Relaxed structures from a DFT study of these cases:
- C on O's site with added F near the interface of amorphous SiO2 on amorphous InGaZnO4
- C on O's site near the interface of amorphous SiO2 on amorphous InGaZnO4

They can include metastable forms and reference structures, such as a clean host or a free molecule. Learned potentials proposed many of the starting structures, and made any amorphous part.

A periodic cell (CFGa20In20O149Si35Zn20, net moment 1 μB), relaxed in HSE06:
246
Lattice="11 0 0 0 11 0 0 0 26.3236" pbc="T T T"
O 4.744 10.332 0.011
Si 9.29 10.083 0.107
O 7.602 9.98 0.209
O 9.742 0.565 0.337
O 6.707 1.914 0.361
O 4.637 3.776 0.532
O 1.557 7.521 0.528
Zn 8.837 2.163 0.573
Zn 0.438 5.839 0.597
Ga 6.254 0.187 0.696
O 2.166 2.52 0.727
O 2.127 10.473 0.812
In 5.384 5.808 0.894
O 9.533 6.074 0.995
O 6.651 7.45 1.109
O 9.988 9.088 1.202
In 8.615 7.619 1.874
Ga 0.945 8.758 1.934
Zn 2.982 3.903 1.985
O 9.057 3.248 2.147
In 1.902 1.033 2.202
O 1.052 4.76 2.188
O 6.022 10.835 2.457
O 4.305 5.443 2.652
Zn 4.577 9.442 2.699
Ga 10.687 3.631 2.848
O 2.707 8.518 2.853
O 6.002 2.898 3.141
O 10.984 7.504 3.082
O 0.75 10.296 3.129
O 0.438 2.035 3.306
O 3.11 2.569 3.448
O 3.5 10.985 3.356
Zn 7.866 2.556 3.468
O 8.163 8.602 3.626
Zn 3.657 7.039 3.728
Ga 5.565 4.564 3.758
Zn 7.426 10.362 3.791
O 7.03 5.663 3.873
Zn 0.797 5.925 3.908
In 5.031 1.272 3.964
O 8.573 0.886 4.203
O 5.143 8.261 4.209
Ga 2.225 9.926 4.21
O 10.349 4.551 4.478
In 10.648 0.647 4.652
Zn 6.847 7.454 4.792
In 9.954 8.182 4.754
O 2.426 6.172 4.936
Ga 2.553 2.213 5.194
O 6.193 10.976 5.21
O 1.743 0.569 5.431
O 4.79 4.656 5.426
In 8.411 5.007 5.358
O 7.332 3.217 5.532
O 2.644 9.046 5.719
O 10.512 9.86 5.682
O 8.579 7.009 5.795
O 4.291 1.976 5.855
Zn 5.09 9.403 5.872
O 0.209 6.994 6.075
O 1.86 3.617 6.242
In 7.922 1.262 6.312
O 10.097 1.895 6.291
Zn 10.854 3.688 6.301
Ga 3.17 5.002 6.259
Ga 1.922 7.54 6.48
Ga 5.674 3.57 6.682
O 6.21 8.02 6.884
O 9.451 4.837 7.273
O 3.192 6.47 7.399
In 2.068 10.477 7.398
O 8.142 10.518 7.437
O 6.169 1.913 7.527
Ga 10.072 6.647 7.512
Zn 10.018 9.845 7.546
O 4.301 10.222 7.45
Ga 4.534 1.048 7.585
O 6.561 4.981 7.631
O 3.993 3.975 7.882
Ga 7.524 8.826 7.886
O 2.76 1.386 8.029
Zn 5.298 6.657 7.989
O 1.519 8.546 8.102
O 9.23 8.124 8.244
Zn 10.359 1.68 8.31
O 8.496 2.286 8.436
Ga 2.392 3.104 8.433
O 0.27 10.989 8.42
Ga 7.943 4.09 8.569
O 0.555 3.273 8.766
O 0.43 6.16 8.789
Ga 6.83 1.55 9.344
In 2.306 7.07 9.426
O 5.08 0.756 9.537
O 4.393 7.656 9.49
O 6.874 9.12 9.601
In 4.775 9.664 9.558
Ga 10.812 4.702 9.687
Zn 4.849 4.186 9.808
O 6.619 3.353 9.878
O 8.964 4.927 9.908
O 2.733 10.285 9.906
Zn 0.848 9.703 10
O 3.094 3.045 10.233
O 3.451 5.606 10.591
O 6.27 6.023 10.627
O 7.649 0.765 10.795
In 3.082 1.073 10.809
In 8.347 9.79 10.897
O 10.321 10.445 10.943
Ga 7.996 6 11.08
O 1.465 8.125 11.178
Ga 4.764 6.753 11.335
O 0.539 5.014 11.365
O 9.815 2.53 11.567
Zn 2.387 4.266 11.568
O 9.057 7.361 11.625
In 7.797 2.618 11.858
Ga 10.678 0.933 12.022
O 4.708 8.434 12.122
O 1.417 1.586 12.18
O 4.914 1.93 12.256
In 0.166 6.966 12.382
O 3.639 10.86 12.475
C 5.822 2.867 12.566
F 7.884 4.844 12.576
Zn 10.622 3.899 12.71
O 7.555 9.518 12.808
In 2.714 8.949 12.94
O 4.461 5.834 13.165
Si 4.552 0.782 13.432
O 9.918 0.049 13.52
O 2.395 4.232 13.528
O 2.071 6.926 13.525
Zn 8.524 7.946 13.486
Ga 5.755 9.064 13.557
O 10.236 5.551 13.711
Zn 7.851 0.206 13.834
O 10.371 8.388 13.762
O 1.332 10.113 13.941
O 5.872 10.971 13.855
Si 3.026 5.697 13.958
O 8.223 2.07 14.129
In 5.674 4.253 14.104
O 10.839 2.688 14.213
In 1.87 2.125 14.276
Si 10.795 9.868 14.264
O 6.756 7.673 14.373
O 3.836 1.598 14.573
O 4.101 9.082 14.671
Si 9.463 2.531 15.073
Si 9.797 5.453 15.264
O 3.404 5.671 15.538
O 9.115 4.028 15.599
O 6.4 5.287 15.588
O 8.703 6.618 15.587
Si 7.068 6.718 15.667
O 10.287 9.982 15.811
O 0.117 5.634 16.162
Si 4.008 9.611 16.214
O 9.703 1.533 16.314
O 1.675 1.93 16.281
O 5.348 10.465 16.448
O 7.854 10.778 16.529
O 2.716 10.479 16.599
Si 9.459 10.998 16.743
O 4.372 3.68 16.892
Si 3.607 5.1 17.039
O 6.607 7.448 17.022
O 4.117 8.368 17.23
Si 6.476 0.161 17.317
Si 2.343 0.915 17.296
O 6.211 1.762 17.347
O 2.14 4.943 17.707
Si 0.613 5.486 17.677
Si 4.88 2.518 17.904
Si 5.257 7.464 17.919
O 3.694 1.449 18.048
O 4.55 6.013 17.991
O 0.563 6.977 18.311
O 9.855 10.73 18.273
O 1.309 0.647 18.516
O 10.621 4.516 18.509
O 6.486 10.589 18.828
Si 10.859 0.624 19.182
O 10.099 2.045 19.295
O 5.285 3.181 19.325
O 5.774 8.072 19.337
O 2.584 8.081 19.639
Si 10.355 3.549 19.773
Si 1.139 7.365 19.754
Si 5.877 9.592 19.937
O 4.343 9.94 20.336
O 3.104 3.992 20.497
O 0.157 8.376 20.537
O 1.32 6.004 20.589
O 0.652 3.488 20.717
Si 4.692 3.862 20.65
O 9.116 4.091 20.682
O 0.041 10.996 20.651
O 5.231 5.376 20.863
Si 3.31 8.833 20.878
Si 1.752 4.56 21.133
O 6.726 9.742 21.287
Si 0.569 9.686 21.411
O 2.163 9.628 21.69
O 4.02 7.67 21.773
O 5.027 2.973 21.951
Si 4.979 6.407 22.081
Si 8.83 3.958 22.268
O 6.439 6.953 22.442
O 7.575 2.994 22.528
O 1.876 4.73 22.724
O 8.867 8.011 22.827
Si 6.792 10.355 22.796
O 6.11 0.817 22.888
O 10.881 9.669 22.851
Si 6.135 2.417 22.976
O 10.169 3.451 23.007
O 8.507 5.398 22.977
O 8.381 10.581 23.082
Si 7.826 6.856 23.213
O 4.337 5.55 23.321
Si 9.426 9.41 23.444
Si 2.893 5.073 23.912
O 6.135 9.369 23.865
O 5.768 2.91 24.478
Si 10.561 3.476 24.58
O 2.357 6.367 24.739
O 0.72 2.385 24.839
O 2.951 3.711 24.794
O 7.57 6.897 24.82
O 9.608 9.329 25.033
O 2.964 0.943 25.103
O 2.816 9.109 25.07
O 10.885 4.962 25.18
O 9.125 3.208 25.317
Si 2.231 2.385 25.434
In 6.198 8.453 25.643
In 8.697 5.283 25.66
Si 2.746 7.605 25.711
Si 3.144 10.502 25.879
Si 5.937 3.233 26.055
O 4.301 7.308 26.178
O 6.863 4.566 26.291

A periodic cell (CFGa20In20O149Si35Zn20, charge -1), relaxed in HSE06:
246
Lattice="11 0 0 0 11 0 0 0 26.3236" pbc="T T T"
Si 9.286 10.068 0.092
O 7.598 9.982 0.185
O 9.742 0.555 0.277
O 6.709 1.913 0.337
O 4.636 3.783 0.508
O 1.561 7.527 0.515
Zn 8.844 2.148 0.568
Zn 0.455 5.837 0.581
Ga 6.256 0.19 0.684
O 2.17 2.52 0.695
O 2.14 10.485 0.788
In 5.398 5.808 0.9
O 9.552 6.076 0.98
O 6.678 7.44 1.1
O 9.982 9.09 1.198
In 8.638 7.601 1.899
Ga 0.952 8.75 1.94
Zn 2.992 3.904 1.972
O 9.054 3.253 2.115
In 1.926 1.039 2.185
O 1.068 4.765 2.162
O 6.04 10.829 2.438
O 4.314 5.44 2.64
Zn 4.598 9.441 2.703
Ga 10.687 3.645 2.814
O 2.712 8.517 2.837
O 6.008 2.903 3.1
O 10.973 7.507 3.074
O 0.764 10.296 3.111
O 0.426 2.034 3.242
O 3.522 10.979 3.331
O 3.122 2.543 3.395
Zn 7.881 2.586 3.478
O 8.174 8.606 3.627
Zn 3.674 7.04 3.721
Ga 5.59 4.562 3.751
O 7.043 5.689 3.839
Zn 7.441 10.367 3.787
Zn 0.809 5.929 3.904
In 5.05 1.278 3.954
O 8.588 0.889 4.181
O 5.152 8.262 4.199
Ga 2.244 9.938 4.195
O 10.324 4.595 4.412
In 10.664 0.654 4.614
Zn 6.85 7.463 4.803
In 9.966 8.196 4.766
O 2.43 6.213 4.921
Ga 2.565 2.226 5.163
O 6.2 10.969 5.191
O 1.756 0.573 5.395
O 4.803 4.676 5.397
In 8.396 5.027 5.36
O 7.37 3.221 5.462
O 2.665 9.069 5.708
O 10.504 9.887 5.679
O 4.29 1.958 5.822
O 8.585 7.025 5.796
Zn 5.094 9.412 5.873
O 1.815 3.67 6.029
O 0.228 7.031 6.081
O 10.153 1.914 6.237
Zn 10.876 3.714 6.204
Ga 3.151 4.998 6.235
In 7.961 1.294 6.296
Ga 1.948 7.568 6.483
Ga 5.628 3.619 6.726
O 6.207 8.02 6.877
O 9.511 4.841 7.231
O 3.202 6.492 7.383
O 4.304 10.244 7.445
In 2.089 10.524 7.374
O 8.126 10.534 7.435
O 6.191 1.959 7.487
Ga 10.094 6.662 7.515
Ga 4.563 1.073 7.588
O 6.632 5.004 7.558
Zn 10.014 9.89 7.552
O 3.936 4.002 7.742
Ga 7.53 8.824 7.874
O 2.788 1.429 8.025
Zn 5.276 6.614 7.972
O 1.569 8.595 8.11
O 9.248 8.149 8.224
Zn 10.467 1.74 8.252
O 8.574 2.264 8.331
O 0.3 0.012 8.412
Ga 8.014 4.087 8.504
Ga 2.521 3.138 8.571
O 0.652 3.311 8.791
O 0.453 6.205 8.789
Ga 6.929 1.536 9.288
In 2.319 7.113 9.434
O 5.165 0.764 9.492
O 4.435 7.661 9.488
In 4.805 9.681 9.543
O 6.897 9.08 9.601
Ga 10.855 4.735 9.674
O 6.83 3.336 9.818
O 9.004 5.014 9.819
Zn 0.895 9.758 10.015
O 2.791 10.332 9.976
O 3.171 3.076 10.325
Zn 5.211 4.074 10.66
O 3.316 5.745 10.714
O 6.224 5.946 10.743
O 7.682 0.728 10.767
In 3.144 1.097 10.927
In 8.368 9.758 10.901
O 10.341 10.443 10.96
Ga 8.003 5.973 11.05
O 1.442 8.169 11.206
Ga 4.714 6.803 11.349
O 0.497 5.01 11.389
O 9.751 2.498 11.609
Zn 2.373 4.308 11.605
O 9.023 7.365 11.611
In 7.707 2.545 11.911
Ga 10.662 0.934 12.046
O 4.697 8.475 12.129
O 1.406 1.59 12.218
O 4.864 1.813 12.253
C 5.63 2.991 12.309
In 0.157 6.966 12.388
F 7.959 4.795 12.518
O 3.582 10.84 12.628
Zn 10.531 3.895 12.705
O 7.53 9.515 12.809
In 2.685 8.94 12.969
O 4.444 5.894 13.227
O 9.901 0.032 13.544
Si 4.553 0.78 13.509
Zn 8.488 7.926 13.474
O 2.39 4.254 13.573
O 2.029 6.937 13.567
Ga 5.733 9.057 13.579
O 10.21 5.55 13.726
O 10.326 8.368 13.772
Zn 7.847 0.17 13.861
O 5.864 10.951 13.941
In 5.633 4.176 14.031
Si 3.013 5.727 13.997
O 1.302 10.072 14.004
O 8.187 2.038 14.174
O 10.817 2.682 14.221
In 1.878 2.167 14.281
Si 10.763 9.841 14.288
O 6.74 7.652 14.371
O 3.872 1.673 14.624
O 4.094 9.029 14.712
Si 9.449 2.509 15.085
Si 9.769 5.434 15.272
O 6.359 5.229 15.527
O 9.105 4.004 15.621
O 3.347 5.707 15.591
O 8.659 6.576 15.611
Si 7.021 6.659 15.644
O 10.241 9.945 15.835
O 0.091 5.631 16.17
Si 3.986 9.574 16.24
O 9.699 1.511 16.331
O 1.659 1.914 16.28
O 5.321 10.428 16.502
O 2.699 10.46 16.609
O 7.829 10.771 16.551
Si 9.434 10.98 16.759
O 4.325 3.677 16.912
O 6.553 7.383 17.004
Si 3.568 5.098 17.065
Si 6.452 0.155 17.334
Si 2.324 0.899 17.292
O 6.178 1.753 17.345
O 4.076 8.343 17.273
O 2.103 4.933 17.743
Si 0.582 5.485 17.682
Si 4.847 2.509 17.903
Si 5.23 7.435 17.93
O 4.514 5.99 18.038
O 3.668 1.435 18.059
O 0.531 6.978 18.315
O 9.83 10.716 18.294
O 1.288 0.63 18.512
O 10.585 4.519 18.513
O 6.482 10.601 18.853
Si 10.843 0.615 19.186
O 10.088 2.038 19.3
O 5.265 3.162 19.327
O 5.78 8.064 19.331
O 2.562 8.076 19.64
Si 10.34 3.544 19.771
Si 1.115 7.365 19.753
Si 5.871 9.581 19.938
O 4.335 9.924 20.334
O 3.096 4.005 20.507
O 0.14 8.382 20.538
Si 4.684 3.852 20.649
O 1.293 6.007 20.591
O 0.037 0 20.661
O 0.644 3.489 20.709
O 9.099 4.08 20.679
O 5.243 5.359 20.861
Si 3.298 8.82 20.875
Si 1.737 4.566 21.132
O 6.717 9.725 21.291
Si 0.561 9.685 21.415
O 2.157 9.618 21.692
O 4.012 7.653 21.759
O 5.015 2.956 21.946
Si 4.978 6.396 22.072
Si 8.818 3.945 22.264
O 6.434 6.948 22.434
O 7.567 2.975 22.518
O 1.859 4.744 22.722
O 8.865 7.996 22.808
Si 6.785 10.34 22.798
O 6.103 0.803 22.89
O 10.876 9.663 22.855
Si 6.126 2.404 22.972
O 10.161 3.441 22.994
O 8.493 5.385 22.965
O 8.376 10.565 23.081
Si 7.822 6.846 23.206
O 4.333 5.54 23.307
Si 9.419 9.391 23.441
Si 2.889 5.071 23.905
O 6.13 9.35 23.86
O 5.764 2.91 24.466
Si 10.561 3.47 24.567
O 2.368 6.364 24.739
O 0.722 2.379 24.81
O 2.954 3.701 24.765
O 7.573 6.888 24.81
O 9.597 9.291 25.026
O 2.968 0.939 25.068
O 2.826 9.105 25.054
O 10.89 4.958 25.16
O 9.128 3.205 25.307
Si 2.232 2.377 25.41
In 6.209 8.45 25.648
In 8.702 5.277 25.663
Si 2.757 7.608 25.709
Si 3.153 10.505 25.858
Si 5.937 3.234 26.044
O 4.311 7.309 26.177
O 6.865 4.565 26.277
O 4.754 10.339 26.304

A periodic cell (Ga20In20O150Si35Zn20), relaxed in r2SCAN:
245
Lattice="11 0 0 0 11 0 0 0 26.3236" pbc="T T T"
O 4.684 10.301 0.03
O 7.511 10.151 0.069
Si 9.171 10.037 0.201
O 6.662 1.893 0.401
O 1.7 7.378 0.488
O 9.842 0.489 0.605
Zn 8.728 2.102 0.617
O 4.528 3.63 0.596
Zn 0.37 5.815 0.706
O 1.998 10.232 0.682
Ga 6.143 0.191 0.809
O 2.019 2.296 0.765
In 5.249 5.765 0.872
O 9.438 5.973 1.059
O 6.312 7.676 1.266
O 9.612 8.987 1.309
In 0.809 0.672 1.582
In 8.349 7.448 1.9
Ga 1.469 8.559 1.97
Zn 2.889 3.594 2.105
O 1.028 4.582 2.111
O 9.051 3.142 2.195
Zn 5.262 8.883 2.578
O 6.132 10.662 2.561
O 4.407 5.418 2.704
O 3.217 8.655 2.766
Ga 10.714 3.475 2.881
O 0.416 7.318 2.949
O 0.909 10.061 3.072
O 0.451 1.826 3.249
O 5.977 2.731 3.192
Zn 7.866 2.402 3.509
O 3.408 0.621 3.558
O 8.246 8.369 3.74
Ga 5.608 4.443 3.789
Zn 3.899 7.027 3.763
O 7.141 5.511 3.87
Zn 1.001 5.659 3.856
Zn 7.674 10.162 3.914
O 2.89 3.473 4.071
Ga 2.538 10.064 4.054
O 8.66 0.778 4.214
In 5.347 1.007 4.182
O 5.396 8.101 4.387
O 10.536 4.325 4.542
In 10.216 7.966 4.53
In 10.708 0.535 4.77
O 2.594 6.161 4.84
Ga 2.734 1.905 4.969
Zn 7.048 7.246 5.023
In 8.528 4.707 5.261
O 6.45 10.711 5.403
O 1.716 0.465 5.525
O 4.982 4.569 5.53
O 7.347 2.968 5.61
O 2.901 9.021 5.561
O 10.452 9.661 5.576
O 8.881 6.74 5.747
Ga 3.164 4.68 5.847
O 4.349 1.703 5.981
O 0.453 6.897 5.982
Zn 5.192 9.242 6.049
Ga 2.222 7.4 6.351
In 7.989 1.055 6.465
O 10.101 1.636 6.494
Zn 10.962 3.386 6.514
O 1.935 3.436 6.566
Ga 5.781 3.436 6.821
O 6.399 7.858 6.986
O 9.486 4.553 7.198
Ga 10.171 6.334 7.185
O 3.334 6.108 7.319
In 2.238 10.321 7.281
Zn 10.178 9.549 7.442
O 6.322 1.72 7.737
O 6.665 4.89 7.719
O 4.431 10.1 7.685
O 8.385 10.342 7.652
Ga 4.618 0.974 7.814
Zn 5.302 6.446 7.897
O 4.262 3.502 8.021
O 1.906 8.351 7.961
Ga 7.611 8.714 8.067
O 9.364 7.797 8.279
O 0.44 10.664 8.331
O 2.811 1.115 8.424
Ga 2.428 2.959 8.377
Zn 10.363 1.331 8.563
Ga 8.094 4.138 8.662
O 0.32 5.905 8.745
O 8.593 2.28 8.777
O 0.562 2.957 8.92
In 2.349 6.798 9.293
Ga 6.91 1.6 9.614
O 4.633 7.491 9.576
O 5.145 0.686 9.821
Zn 4.801 4.037 9.833
Ga 10.047 6.932 9.844
O 7.028 9.14 9.758
O 9.094 5.151 9.897
In 4.91 9.537 9.865
Ga 10.731 4.221 9.976
Zn 0.831 9.737 10.029
O 6.652 3.454 10.074
O 3.075 3.082 10.267
O 0.768 7.834 10.512
O 3.567 5.558 10.637
O 10.374 10.989 10.636
In 3.049 1.077 10.737
O 2.667 9.992 10.763
In 8.549 9.964 10.947
O 7.732 1.011 11.219
O 0.603 5.172 11.347
O 9.269 7.76 11.321
O 9.917 3.031 11.466
O 6.62 6.146 11.547
Ga 4.788 6.775 11.46
Zn 2.381 4.29 11.591
Ga 10.66 1.353 11.883
In 7.808 3.218 11.869
O 1.439 1.852 12.095
O 4.774 8.636 12.081
In 0.19 7.197 12.472
O 3.867 0.547 12.612
O 5.775 2.628 12.628
O 7.026 5.151 12.591
Zn 7.807 7.491 12.574
O 7.543 9.528 12.734
Zn 10.985 4.206 12.948
In 2.853 9.487 12.892
O 4.343 5.848 13.183
O 9.902 0.323 13.28
Zn 7.877 0.509 13.316
Si 4.981 1.412 13.415
O 2.166 7.296 13.354
O 2.106 4.558 13.534
O 10.619 8.763 13.582
Ga 5.838 9.321 13.581
O 10.09 5.816 13.676
O 6.029 0.267 13.928
O 8.228 2.425 13.885
Si 2.89 5.945 13.945
O 1.389 10.699 13.92
In 5.45 4.224 14.004
Si 10.822 10.224 14.12
In 1.939 1.933 14.183
O 10.872 2.763 14.182
O 6.569 7.661 14.178
O 4.125 2.376 14.434
O 4.117 9.366 14.62
Si 9.435 2.739 14.954
Si 9.673 5.697 15.251
O 9.119 4.212 15.533
O 6.308 5.276 15.463
O 3.235 5.915 15.537
Si 6.898 6.761 15.508
O 8.527 6.758 15.623
O 10.272 10.294 15.646
O 9.511 1.731 16.208
O 1.782 2.15 16.178
O 0 5.886 16.156
Si 3.962 9.817 16.194
O 5.31 10.622 16.485
O 2.679 10.721 16.538
O 7.818 10.86 16.636
Si 9.402 0.183 16.661
O 6.344 7.539 16.812
O 4.311 3.877 16.891
Si 3.464 5.253 17.011
O 3.939 8.549 17.18
Si 6.446 0.33 17.343
Si 2.349 1.153 17.276
O 6.198 1.941 17.281
O 1.998 4.998 17.657
Si 0.493 5.604 17.659
Si 5.095 7.618 17.825
Si 4.885 2.714 17.866
O 3.709 1.629 18.041
O 4.35 6.193 17.997
O 9.932 10.878 18.151
O 0.526 7.055 18.38
O 1.285 0.979 18.479
O 10.483 4.628 18.48
O 6.367 10.821 18.883
Si 10.838 0.78 19.136
O 5.711 8.239 19.203
O 9.964 2.14 19.311
O 5.334 3.34 19.295
O 2.568 8.119 19.721
Si 10.262 3.654 19.756
Si 1.111 7.415 19.824
Si 5.821 9.709 19.915
O 3.096 4.095 20.387
O 4.303 10.004 20.419
O 0.07 0.074 20.567
O 0.62 3.536 20.612
Si 4.683 3.973 20.617
O 0.119 8.439 20.582
O 9.088 4.222 20.749
O 1.276 6.062 20.688
O 5.219 5.483 20.878
Si 3.284 8.884 20.965
Si 1.733 4.572 21.081
O 6.727 9.756 21.247
Si 0.53 9.78 21.405
O 2.116 9.685 21.748
O 4.966 3.061 21.924
O 4.008 7.727 21.868
Si 4.951 6.441 22.152
Si 8.789 4.022 22.328
O 7.5 3.094 22.561
O 6.411 6.95 22.584
O 1.876 4.54 22.681
O 6.051 0.87 22.768
O 10.793 9.819 22.822
Si 6.721 10.396 22.754
Si 6.059 2.462 22.953
O 10.119 3.44 23.035
O 8.837 8.062 22.964
O 8.5 5.434 23.149
O 8.29 10.628 23.14
O 4.292 5.494 23.323
Si 7.8 6.906 23.364
Si 9.386 9.506 23.5
O 5.994 9.427 23.796
Si 2.838 4.988 23.878
O 5.67 2.85 24.49
Si 10.51 3.404 24.614
O 2.233 6.332 24.57
O 0.662 2.292 24.847
O 2.87 3.677 24.856
O 7.534 6.97 24.978
O 2.858 9.033 24.956
O 2.901 0.871 25.094
O 9.667 9.495 25.083
O 9.07 3.077 25.341
O 10.826 4.877 25.25
Si 2.176 2.317 25.462
Si 2.755 7.507 25.55
In 6.065 8.531 25.594
In 8.644 5.195 25.684
Si 3.106 10.413 25.824
O 4.32 7.165 25.923
Si 5.832 3.175 26.076
O 6.74 4.546 26.265
